Computed values

compound & system & functional & remark & result \\
\hline
amorphous Si3N4 with 4.3 NH2 and 4.3 NH per nm² & surface N atom (bonded to H and 2 Si, and to Al of the adsorbate; donating an H bond to N; 1.0 Å below the adsorbate-free surface's top heavy atom) beside intact adsorbed AlCl3, coverage 0.86 per nm² & r²SCAN ΔSCF on r²SCAN+rVV10 geometries & its lab check passed, but had no case like this; one small patch, and a learned potential made the glass; the surface is metastable, as it has a lower form & core-level N 1s binding energy (from the vacuum level of the adsorbate-free surface, calibrated to one measured line) 402.45 eV; core-level N 1s binding-energy shift (relative to the substrate's own line) 1.43 eV; initial-state part of the N 1s shift (relative to the substrate's own line) 1.23 eV; final-state (screening) part of the N 1s shift (relative to the substrate's own line) 0.20 eV \\
α-cristobalite SiO2(101) with 4.9 Q³ silanols/nm² & N atom (in C6H16HfN2; bonded to 2 C and Hf; one of 2 alike) of the adsorbed product of the step O-H* + O-Hf(NEtMe)3* → (O)2Hf(NEtMe)2* + HNEtMe (earlier: Hf(NEtMe)4 binds at O-H and loses NEtMe as HNEtMe), coverage 0.61 × 10¹⁴ cm⁻² & PBEsol ΔSCF on r²SCAN+rVV10 geometries & its lab check passed, but had no case like this; the product may have lower forms & core-level N 1s binding energy (from the vacuum level of the adsorbate-free surface, calibrated to one measured line) 403.54 eV \\